MgRuSn4 in I4/mcm, no. 140, (114) facet by r2SCAN+rVV10 -> surface energy σ 0.95 J/m²
Mg2Rh3Si in Cmmm, (132) surface by r²SCAN -> surface energy σ 1.83 J/m²
Sc3TaN4 in Cmmm, no. 65, (201) facet by r²SCAN -> surface energy σ 1.48 J/m²
monoclinic Cu2SiS3 in Cc, (021) surface by r²SCAN (remark: may be polar) -> surface energy σ 0.53 J/m²
Y3Au4Zn2 in Amm2, (131) surface by r²SCAN -> surface energy σ 1.11 J/m²
Pd2PtCu in Cmmm, no. 65, (021) facet by r²SCAN -> surface energy σ 1.64 J/m²
Sr3ZnSb2O9 in P-3m1, (01-12) surface by r²SCAN -> surface energy σ 1.02 J/m²
RbMgI3 in P63/mmc, no. 194, (11-20) facet by r2SCAN+rVV10 -> surface energy σ 0.18 J/m²
rocksalt ThN in Fm-3m, no. 225, (100) facet by r²SCAN -> surface energy σ 1.25 J/m²
YCo3Ni2 in P6/mmm, no. 191, (21-31) facet by r²SCAN -> surface energy σ 2.09 J/m²
Ta2WOs in Fm-3m, no. 225, (111) facet by r²SCAN -> surface energy σ 3.72 J/m²
Y4RuGa12 in Im-3m, no. 229, (111) facet by r²SCAN -> surface energy σ 1.21 J/m²
ScSbTe3 in R3m, no. 160, (11-20) facet by r2SCAN+rVV10 -> surface energy σ 0.64 J/m²
Ag2Au2In in C2/c, no. 15, (112) facet by r²SCAN -> surface energy σ 0.75 J/m²
Bi8Se3 in R-3m, no. 166, (0001) facet by r2SCAN+rVV10 -> surface energy σ 0.26 J/m²
MgAl2SnN4 in I-42m, no. 121, (110) facet by r²SCAN -> surface energy σ 2.09 J/m²
SrP in P-62m, no. 189, (11-20) facet by r²SCAN -> surface energy σ 0.74 J/m²
Al2GeTe in I-42d, no. 122, (101) facet by r2SCAN+rVV10 (remark: may be polar) -> surface energy σ 0.90 J/m²
Sr2O(CN2) in Pnma, no. 62, (210) facet by r²SCAN -> surface energy σ 0.62 J/m²
Ca2Rh5B4 in Fmmm, (010) surface by r²SCAN -> surface energy σ 1.63 J/m²
ordered PbZr0.5Ti0.5O3 in I4mm, no. 107, (100) facet by r²SCAN -> surface energy σ 0.99 J/m²
Fe7Co2 in P-3m1, no. 164, (12-33) facet by r²SCAN -> surface energy σ 2.78 J/m²
Ti3Be2Si3 in Cmcm, no. 63, (001) facet by r²SCAN -> surface energy σ 1.90 J/m²
perovskite NdScO3, (001) facet by r2SCAN+U -> surface energy σ 1.48 J/m²
Ni3B in Pnma, no. 62, (031) facet, no spin by r²SCAN -> surface energy σ 2.50 J/m²
La3GaO6 in Cmc21, no. 36, (110) facet by r²SCAN -> surface energy σ 0.87 J/m²
Fe3Co4Si in I4/mmm, (114) surface by r²SCAN -> surface energy σ 2.51 J/m²
LaBi3S6 in P21/m, no. 11, (10-2) facet by r2SCAN+rVV10 (remark: perhaps lowered by a distortion) -> surface energy σ 0.48 J/m²
HfZr5N6 in C2/m, no. 12, (10-1) facet by r²SCAN -> surface energy σ 1.59 J/m²
TaNiPt2 in I4/mmm, no. 139, (001) facet, no spin by r²SCAN -> surface energy σ 2.60 J/m²
Sr2FeAl3O8 in P21, no. 4, (001) facet by r²SCAN -> surface energy σ 1.21 J/m²
CuMnVO4 in Cmcm, no. 63, (100) facet by r2SCAN+U -> surface energy σ 0.67 J/m²